Q: What does r2SCAN give for KInP2S7 in C2 ((010) biaxial strain, ε = -1.5%)?
A: The longest distance from P to its first shell of neighbours is 2.141 Å and the strain normal to the (010) plane is 0.884 %.

Task: estimate the PBE result for MnP-type iron(III) phosphide ((010) biaxial strain, ε = -3%).
Answer: longest distance from P to its first shell of neighbours 2.580 Å and strain normal to the (010) plane 3.190 %

Q: What does r2SCAN give for TaWMo2P4 in Amm2?
A: The longest distance from P to its first shell of neighbours is 2.505 Å.

Q: What does PBE give for ordered Ga0.4Al0.6P0.4As0.6 in Cm ((001) biaxial strain, ε = +1.2%)?
A: The longest distance from P to its first shell of neighbours is 2.417 Å and the strain normal to the (001) plane is -1.014 %.

Q: What does PBE give for ordered In0.125Ga0.875P0.125As0.875 in Cm ((001) biaxial strain, ε = +2%)?
A: The longest distance from P to its first shell of neighbours is 2.485 Å and the strain normal to the (001) plane is -1.185 %.

Task: estimate the PBEsol result for In4Al2P3As3 in Pmm2 ((001) biaxial strain, ε = -1%).
Answer: longest distance from P to its first shell of neighbours 2.545 Å and strain normal to the (001) plane 1.102 %

Q: What does PBEsol give for CdAgPO4 in Cmcm ((001) biaxial strain, ε = -1%)?
A: The longest distance from P to its first shell of neighbours is 1.575 Å and the strain normal to the (001) plane is 1.094 %.

Q: What does PBE give for Nb4AsP3 in C2 (+1.2% uniaxial strain along [010])?
A: The longest distance from P to its first shell of neighbours is 2.581 Å and the mean transverse strain is -0.310 %.

Q: What does PBE give for MgAgP in Pnma?
A: The longest distance from P to its first shell of neighbours is 2.989 Å.

Q: What does PBE give for Ga4P3Sb in Amm2 (+0.5% uniaxial strain along [100])?
A: The longest distance from P to its first shell of neighbours is 2.479 Å and the mean transverse strain is -0.106 %.

Q: What does PBE give for ordered Ga0.5Al1.5BP3 in Cm ((100) biaxial strain, ε = -3%)?
A: The longest distance from P to its first shell of neighbours is 2.384 Å and the strain normal to the (100) plane is 1.895 %.

Q: What does PBEsol give for monoclinic NiP2 in C2/c (-1.6% biaxial strain in the (100) plane)?
A: The longest distance from P to its first shell of neighbours is 2.221 Å and the strain normal to the (100) plane is 1.773 %.